First-principles data

Ti2NiGe2 [C2/m] by r2SCAN → mean Bader basin volume V_Bader of Ti 11.0 Å3, mean Bader basin volume V_Bader of Ni 14.1 Å3, mean Bader basin volume V_Bader of Ge 18.8 Å3
CaMn3(P2O7)2 [P21/c] by r2SCAN+U → mean Bader basin volume V_Bader of Ca 12.9 Å3, mean Bader basin volume V_Bader of Mn 10.1 Å3, mean Bader basin volume V_Bader of P 2.8 Å3, mean Bader basin volume V_Bader of O 14.8 Å3
Mo5Cr4 [I4/mmm] by r2SCAN → mean Bader basin volume V_Bader of Mo 16.0 Å3, mean Bader basin volume V_Bader of Cr 12.6 Å3
Ti6NbAl5 [Cmmm] by r2SCAN → mean Bader basin volume V_Bader of Ti 12.8 Å3, mean Bader basin volume V_Bader of Nb 20.6 Å3, mean Bader basin volume V_Bader of Al 19.6 Å3